| compound | system | theory | remark | E_TS relative to the separated reactants [eV] | change in transition-state energy on inhibition, inhibited minus uninhibited, most favourable site on each surface [eV] |
|---|---|---|---|---|---|
| clean TiN(100) | reaction GaCl3 → GaCl2* + Cl* at a full inhibitor layer of butanethiol (bound by BuSH → C4H9S* + ½ H2; 5.6 per nm²), less one molecule per cell,, 1.78 nm² cell | r²SCAN+rVV10 | not checked against measurements; from a constrained structure, not a true saddle; other bonds change too; the reference layer relaxed to a lower form; the top may be a constrained point on the way into the layer | 0.06 | 3.11 |